DFT results

Compound & Symmetry & Case & Theory & Remark & Result \\
\hline
methylated amorphous SiO2 (a model of SiOCH), with 2.8 Si-CH3 and 1.4 OH per nm² & - & reaction O-H* + HfCp2Cl2 → O-Hf(C5H5)2Cl* + HCl (HfCp2Cl2 = dichlorobis(cyclopentadienyl)hafnium), 1.45 nm² cell & r2SCAN+rVV10 & not checked against measurements; one patch of a glass that a learned potential made; the slab may have a lower form & final-state energy with products adsorbed, relative to reactants at infinite separation -0.59 eV; ΔE$_{rxn}$ (separated reactants → separated products) -0.15 eV; overall reaction energy, separated reactants to separated products (annealed surface) -0.26 eV; desorption energy of the gaseous by-product 0.45 eV \\
otherwise H-covered 4H-SiC(000-1) & - & reaction BH2* → BH* + H* (decomposition of an adsorbed fragment; the group's H moves to a surface C atom that is two bonds from its site) at two neighbouring top atoms (C-BH2 and bare C), 0.98 nm² cell & transition-state theory on RPBE//r2SCAN+rVV10 & r2SCAN+rVV10 missed its lab check on barriers & base-10 logarithm of the barrier-crossing rate constant in s⁻¹ at 1100 °C 9.4; base-10 logarithm of the barrier-crossing rate constant in s⁻¹ at 1350 °C 10.0; base-10 logarithm of the barrier-crossing rate constant in s⁻¹ at 1600 °C 10.4 \\
low-density amorphous InGaZnO$_{4}$ (5.24 g/cm³) & - & Zn atom (bonded to 4 O at 1.91 to 2.08 Å), defect-free quenched configuration #1 & r2SCAN with semicore states & such values missed their lab check; a learned potential made the glass & zinc-67 quadrupolar coupling C_Q 25.4 MHz \\
monoclinic HfO$_{2}$ & P2$_{1}$/c, #14 & Al$_\text{Hf}$–H$_\text{i}$ center, μ$_{tot}$(q = +1) = 1 μB, μ$_{tot}$(q = 0) = 0 μB & HISS & the same atoms are lower as another defect; such values missed their lab check & emission linewidth at 0 K for electron capture by the +1 charge state 0.57 eV \\
gas-phase dissociative electron attachment e⁻ + Mo(C4H6)(CO) → Mo(CO)⁻ + 1,3-C4H6 & - & ligand: butadiene & PBE0-D3(BJ)//ωB97X-D3(BJ) & not checked against measurements; a ground state's spin is unsure & thermochemical threshold E$_{th}$(0 K) 2.11 eV \\
α-CaF$_{2}$ & - & C$_\text{i}$ & DD-RSH-CAM & a lower state may be missing; the guest may have taken a host atom's site; this method missed its lab check & highest stable charge state 4 e \\
CHCCCH/Ru(10-15) adsorption system & - & - & r2SCAN+rVV10//rev-vdW-DF2 & the same calculation in rev-vdW-DF2 missed its lab check on binding energies & harmonic ΔG$_{ads}$ at 200 °C, 10 Pa -4.07 eV; harmonic ΔG$_{ads}$ at 300 °C, 10 Pa -3.78 eV; harmonic ΔG$_{ads}$ at 400 °C, 10 Pa -3.50 eV \\
interstitial C near the SiO$_{2}$/4H-SiC interfaces on both polar faces & - & 6.1 Å into the 4H-SiC from interface 2, the C face, (000-1), of 4H-SiC against SiO2, bonded to 1 C + 2 Si at charge +2, bonded to 4 Si at charge -2 & HSE06 hybrid DFT & one site in one model; the defect moves or rebonds away from this site & total spin magnetization in charge state -1 1 μ_B; minimum bond length at the C atom (C–Si bond), charge state -1 1.843 angstrom; IAO partial charge on C (charge state -1) -1.05 e; largest atomic Hirshfeld spin population, on C, charge state -1 0.41 μ_B \\
S_Ni substitutional defect at the coincidence interface between NiAl(110) and O-terminated SiO$_{2}$(0001) (α-quartz) & - & areal solute density 1/1.74 nm⁻², commensurate 15:8 surface cells, θ = 30°, ε(SiO$_{2}$) = 2.9%, 0.8% & r2SCAN meta-GGA & not checked against measurements; an idealized interface, with no sites tried inside the SiO2; the partner has distorted; the solute relaxes over 1 Å off that site & E$_{seg}$,min (from a substitutional site in bulk NiAl, negative if bound) -3.98 eV \\
gas-phase reaction GaH2(NCO) → GaH2 + NCO & - & - & ωB97M-V//PBE0-D3(BJ) & not checked against measurements & bond dissociation enthalpy at 298 K 439.8 kJ/mol; Gibbs free energy of reaction at 298 K and 1 bar 396 kJ/mol; Gibbs free energy of reaction at 500 K and 1 bar 365 kJ/mol; Gibbs free energy of reaction at 700 K and 1 bar 335 kJ/mol \\
cleavage of the Ta–O bond by aqueous H$_{2}$PO$_{4}$⁻ in the TaO(OH)$_{2}$-OTaO(OH)$_{2}$ cluster model of Ta$_{2}$O$_{5}$ & - & 3 extra explicit H2O, [etchant] = 1 M, incoming ligand coordinates to the metal first & r2SCAN-D4/SMD//B3LYP-D4 & this method missed its lab check; rough, as its top isn't a saddle; the metal has fewer neighbors than in many solids, so may react far more easily than its film; the metal may hold too few waters; ωB97M-V's barriers on metals are below measured ones; forms with a further bridge, which can be much lower, were left out & overall free-energy barrier ΔG‡ (25 °C, largest climb from the reactants or any earlier minimum) 50.3 kJ/mol; common logarithm of the transition-state theory (TST) rate per bond per second in 1 molar etchant at 25 °C 4.0 \\
Al$_{2}$Ti & Cmmm, #65 & Ti$_\text{Al}$, the 2d Al site, with the a axis shorter than b & PBEsol + dilute-defect thermodynamics & not checked against measurements; it's magnetic in only some functionals & effective defect formation energy in the stoichiometric compound at low temperature 1.31 eV \\
the aqueous reaction H3PO4 + SiF(OH)3 → HF + Si(OH)3(OP(O)(OH)2) & - & undissociated molecules at 1 mol/L in pure water, no explicit solvent & ωB97M-V/C-PCM//B3LYP-D4 & checked against only a few measurements & Gibbs free energy of reaction at 25 °C 37.4 kJ/mol \\
gas-phase complex formed between HfI$_{4}$ and Si(NH$_{2}$)(OSiH$_{3}$)$_{3}$ before they react to yield Hf(NHSi(OSiH$_{3}$)$_{3}$)I3 and HI & - & singlet; second reactant: a molecular model of an amino group on oxide; surface modeled: silicon oxynitride & PW6B95-D3(BJ)//ωB97X-D3(BJ) & not checked against measurements & enthalpy relative to the separated reactants at 298 K -135.4 kJ/mol \\
gas-phase ion-pair formation e⁻ + Ga(allyl)Me2 → Ga(allyl)Me⁺ + CH3⁻ + e⁻ & - & - & ωB97M-V//ωB97X-D3(BJ) & not checked against measurements & thermochemical threshold E$_{th}$(0 K) 9.03 eV \\
Ne–Te pair (neutral atoms, isolated) & - & lowest electronic state found, relative to the separated-atom limit & scalar-relativistic Hartree-Fock & not checked against measurements & interaction potential at an internuclear distance of 0.5 Å 1018.5 eV; interaction potential at an internuclear distance of 0.6 Å 584.8 eV; interaction potential at an internuclear distance of 0.7 Å 361.1 eV; interaction potential at an internuclear distance of 0.8 Å 232.3 eV; interaction potential at an internuclear distance of 0.9 Å 146.5 eV; interaction potential at an internuclear distance of 1 Å 91.06 eV \\
amorphous multicomponent oxide with In, Ga and Zn cations in a mole ratio of 2:1:1 & - & In atom (with a share of the trapped electrons; neighbours O at 2.08, 2.11, 2.21 and 2.27 Å; nearest metal In at 3.03 Å; 2.26 Å from the defect) at an O vacancy holding one H (charge -1; as H on metal; the missing O was bonded to 2 In and 1 Ga; nearest metals In at 1.9 Å, Ga at 2.1 Å, In at 2.3 Å, Zn at 2.7 Å and Zn at 3.2 Å) & r2SCAN ΔSCF & not checked against measurements; a learned potential made the glass; it may ionize in a larger cell; metals trap two of the electrons, and in HSE06 such forms are almost never as stable as charge +1; without the cell's charged background, about 0.2 eV higher per unit of positive charge & ΔE$_{B}$(In 3d) with respect to the pristine-film In average -0.61 eV \\
amorphous multicomponent oxide with In, Ga and Zn cations in a mole ratio of 3:2:1 & - & In atom (neighbours O at 2.01, 2.13, 2.19 and 2.22 Å; nearest metal Ga at 2.86 Å; 1.91 Å from the defect) with the most spin in its sphere at an O vacancy (charge +1; the missing O was bonded to 3 In and 1 Ga; nearest metals In at 1.9 Å, In at 2.3 Å, In at 2.5 Å, Ga at 2.8 Å and In at 3.8 Å) & LAK on r2SCAN geometries & not checked against measurements; a learned potential made the glass; it may ionize in a larger cell; the isotropic part lacks core polarization; this form is never the stable one in HSE06 & isotropic hyperfine interaction with the indium-115 nucleus 2321 MHz; smallest-magnitude eigenvalue of the In-115 hyperfine matrix 2250 MHz; ¹¹⁵In HFCC (intermediate-magnitude principal component) 2256 MHz; principal hyperfine parameter A$_{ii}$ of ¹¹⁵In (largest in magnitude) 2456 MHz \\
hydrogen impurity at the Σ5 (210)[001] symmetric tilt boundary in fcc copper & - & solute concentration per unit boundary area: 1.17 nm⁻² & r2SCAN meta-GGA & this method missed its lab check & ΔE$_{seg}$ of the lowest-energy segregation site vs. the most stable bulk Cu site (negative = favourable) -0.28 eV \\
Mo & Im-3m, #229 & randomly located hydrogen interstitial defects (H_i), defect-to-lattice-site ratio 6.0:100 & DFT (PBEsol) & - & DOS at E$_{F}$ 0.61 states/(eV atom) \\
La-substituted polar orthorhombic Hf$_{0.5}$Zr$_{0.5}$O$_{2}$ with La on 6.25% of cation sites and 1.56% of the O sites vacant to compensate it & - & (001) film, biaxial strain ε = +1%, one Hf$_{15}$Zr$_{15}$La$_{2}$O$_{63}$ quasirandom cell, lowest-lying unconstrained +P to −P path found, 32 f.u. & HSE06 on r2SCAN+rVV10 geometries & - & calculated band gap (at the transition state) 5.05 eV \\
substitutional Ru at a top-layer Si site of the Si-terminated IrSi(011) surface & - & lattice parameters b < a < c & BEEF-vdW on rescaled rev-vdW-DF2 geometries & the same calculation in rev-vdW-DF2 missed its lab check on pure metals; reference state: a whole plane shifted sideways, so it may depend on the slab's size & segregation energy ΔE$_{seg}$ referenced to a like site 4.5 Å beneath the surface (negative values favour this site) -0.49 eV \\
gaseous TeO(OH)2 & - & name: dihydroxooxotellurium & ωB97M-V//ωB97X-D3(BJ) & - & energy change on structural relaxation of the cation after vertical ionization -0.43 eV \\
the gas-phase reaction MoCl(NMe2)4 → MoCl(NMe2)3 + NMe2 & - & - & PBE0-D3(BJ) & not checked against measurements & bond dissociation enthalpy at 298 K 178.7 kJ/mol; entropy of reaction at 298 K and 1 bar 188 J/(mol K) \\
Ba$_{2}$ZrO$_{4}$ (Ruddlesden-Popper) & - & film orientation: (001), biaxial strain: 0%, space group: P42/ncm, axes: ideal Ruddlesden-Popper cell with a ≤ b & DFT-LDA & not checked against measurements; functionals give different space groups & unit-cell edge length a 4.141 angstrom; lattice parameter b 4.141 angstrom; lattice constant c 13.208 angstrom; formula-unit volume 113.25 Å^3; average M–X–M angle between connected octahedra 177.3 degrees \\
interstitial O in amorphous In-Ga-Zn oxide (In:Ga:Zn = 1:3:2) & - & charge -2, as an oxide ion, with O bonded to Ga at 1.86 Å, Ga at 2.02 Å, In at 2.16 Å & r2SCAN meta-GGA & a learned potential made the glass & highest harmonic vibrational frequency of the defect atoms (host fixed) 631 1/cm; atoms-in-molecules (AIM) charge on that oxygen atom -1.34 e \\
the reactant complex of the gas-phase ligand exchange Ti(CH3)Cl3 + AlH3 → TiHCl3 + AlH2(CH3) & - & singlet & PBE0-D3(BJ)//ωB97X-D3(BJ) & not checked against measurements & enthalpy relative to the separated reactants at 298 K -88.6 kJ/mol \\
gaseous SiF2(NEt2) & - & name: (diethylamido)difluorosilicon & ωB97M-V without VV10//ωB97X-D3(BJ) & - & permanent dipole moment (PDM) 3.02 D \\
diffusion of the Si self-interstitial along the Σ5 (210)[001] symmetric tilt grain boundary in fluorite NiSi2 & - & - & RPBE & not checked against measurements & energy barrier to migration along [001] 0.49 eV; energy barrier to migration along [1-20] 0.49 eV \\
single Ru atom on Se-deficient freestanding monolayer 1H-WSe$_{2}$, two neighbouring Se atoms removed from the top surface & - & at the highest point of the minimum-energy path through the sheet & r2SCAN+rVV10 & - & vertical displacement from the sheet midplane, upward positive -3.56 angstrom; electrons lost by Ru according to Bader charge analysis 0.33 e; Hirshfeld-partitioned spin magnetization on Ru 2.26 μ_B; total magnetic moment 2 μ_B; minimum Ru–Se distance 2.45 angstrom; energy required to deform the sheet 0.07 eV \\
clean α-Al$_{2}$O$_{3}$(0001) surface & - & ordered monolayer of the thiol C6HF5S (R-SH → RS* + H*, R = pentafluorophenyl, H* on a surface anion) & rev-vdW-DF2 & not checked against measurements; a small difference, which magnifies errors; at one density or more, a surface atom has sunk, which raises the work function, and another form may be as low & differential reaction energy per molecule from 2.04 to 2.56 molecules/nm² (negative = favorable) -1.4 eV \\
Si(100)-p(2×2) (clean, buckled dimers) & - & F atom (bonded to Ta, and to Si of the surface) of intact adsorbed TaF5, θ = 0.85 nm⁻² & r2SCAN on r2SCAN+rVV10 geometries & partly dissociated, with a bond stretched by over 18% & Bader charge on F in the ground state -0.86 e; F Bader charge (core-hole state, incl. hole charge) -0.09 e; adsorbate Bader electron gain in the core-hole state (overstates charge transfer) 0.21 \\